Calculated properties

1. triclinic Na2H4NiSe2O10 [#2]: PBEsol largest on-site spin moment 1.592 μB
2. (11-20)-oriented rhombohedral potassium metatantalate surface [#148], film thickness 10.9 Å: r²SCAN+SOC electron affinity χ 1.84 eV
3. monoclinic SrGa4O7 [#15], P substituting for O (site 1 of 4), substituted fraction x = 1/14: DD-r²SCANH (remark: doubtful: the k-mesh, or the interpolation on it, may be too coarse) calculated widest gap in the density of states around E_F 0.920 eV, total magnetic moment per cell 0.000 μB, largest on-site spin moment 0.000 μB
4. Be2Zn2Te3Se [Pm]: PBEsol ρ_calc 5.391 g/cm³, average nearest-neighbour interatomic distance 2.405 Å, a-axis lattice constant 6.670 Å, b lattice parameter 4.020 Å, unit-cell edge length c 7.013 Å, interaxial angle β in the conventional cell 90.23 degrees